Calculated properties

## Al2CuNi3(100) (Cmmm), 3.5 Å thick film
EAM (force field) results
surface energy γ: 1.5 J/m^2

## ZnV2O6 (zinc metavanadate) (Amm2), (110) facet, 7.4 Å thick film
PBEsol results
ionization energy: 7.7 eV

## Bi2Sb4Se3Te6 (P1), sulfur incorporated on the selenium sublattice (next to 1 Bi and 5 Sb), 1/6 substitution
r2SCAN+D3(BJ) results
ΔE_sub: 0.0 eV

## CuAsO2 (P-1)
PBEsol+D3(BJ) results
remark: doubtful: it includes the strain energy of another functional's geometry
formation enthalpy: -0.7 eV per atom